compound; space group; case; theory; formation energy per atom [eV/atom]
monoclinic YNaGeSe4; P21/m; -; DFT-r2SCAN; -1.21
trigonal Li2GeI4; P-3m1; -; DFT-r2SCAN; -0.90
AgAuCd2; Fm-3m; -; DFT-r2SCAN; -0.16
PtTiS4; P-3m1; -; r2SCAN+D4; -0.98
monoclinic Ga2ZnP4; P21; -; DFT-r2SCAN; -0.40
trigonal Th2YO; P-3m1; NSP calculation; DFT-r2SCAN; -1.47
LiMgBN2; I-4m2; -; DFT-HSE06; -0.97
K3VO4; Pmn21; -; DFT-r2SCAN; -2.33
tetragonal Al2Pd2Ba; I4/mmm; -; DFT-r2SCAN; -0.67
orthorhombic PdRb2O2; Immm; -; DFT-PBEsol; -1.01
monoclinic ordered Ta0.5Nb0.5Te3; Pm; -; r2SCAN+rVV10; -0.34
orthorhombic Zn3B2O6; Pnnm; -; DFT-r2SCAN; -2.04